DFT results

[r2SCAN+U] NaPuVBr6 (space group P-31c): nearest neighbours (V–Br) = 2.67 Å, nearest neighbours (Pu–Br) = 2.89 Å, nearest neighbours (Na–Br) = 3.01 Å
[r²SCAN] Ag2Ga4Al3 (space group P-1): nearest neighbours (Ag–Ga) = 2.65 Å, nearest neighbours (Ga–Al) = 2.66 Å
[r²SCAN] La4Rh2Cu (space group Cm): nearest neighbours (La–Rh) = 2.86 Å, nearest neighbours (Rh–Cu) = 2.93 Å, nearest neighbours (La–Cu) = 2.98 Å
[r2SCAN+U+rVV10] Mn3In2Br8 (space group #12): nearest neighbours (Mn–Br) = 2.65 Å, nearest neighbours (In–Br) = 3.16 Å
[r2SCAN+U] SrLaCuAlO5 (space group #57): nearest neighbours (Al–O) = 1.74 Å, nearest neighbours (Cu–O) = 1.93 Å, nearest neighbours (La–O) = 2.31 Å, nearest neighbours (Sr–O) = 2.60 Å
[r²SCAN] Sr7YbIr2O12 (space group #155): nearest neighbours (Ir–O) = 2.06 Å, nearest neighbours (Yb–O) = 2.28 Å, nearest neighbours (Sr–O) = 2.43 Å
[r²SCAN] K2IrS2 (space group #71): nearest neighbours (Ir–S) = 2.34 Å, nearest neighbours (K–S) = 3.27 Å
[r²SCAN] TaW5 (space group #12): nearest neighbours (W–W) = 2.72 Å, nearest neighbours (Ta–W) = 2.78 Å
[r²SCAN] K3LiPu2O6 (space group #12): nearest neighbours (Pu–O) = 2.23 Å, nearest neighbours (Li–O) = 2.36 Å, nearest neighbours (K–O) = 2.67 Å
[r²SCAN] YOsRhSi2 (space group I-4m2): nearest neighbours (Os–Si) = 2.38 Å, nearest neighbours (Rh–Si) = 2.38 Å, nearest neighbours (Y–Si) = 3.16 Å
[r²SCAN] TaNi4Pt (space group #216): nearest neighbours (Ni–Ni) = 2.34 Å, nearest neighbours (Ni–Pt) = 2.74 Å, nearest neighbours (Ta–Ni) = 2.75 Å
[r2SCAN+U] FrCrF4 (space group #189): nearest neighbours (Cr–F) = 1.86 Å, nearest neighbours (Fr–F) = 3.20 Å